Calculations on rhombohedral lutetium orthoaluminate in R3c with r2SCAN meta-GGA yield a lattice parameter along the a axis of 5.222 angstrom, a unit-cell parameter c of 12.68 angstrom, a ρ of 8.316 g/cm³, an average nearest-neighbor distance of 1.938 angstrom and an average distance from Lu to its 6 nearest neighbors of 2.313 angstrom. In the lab, LuAlO3 (perovskite, Pnma) shows a density of 8.34 g/cm³ (single crystal).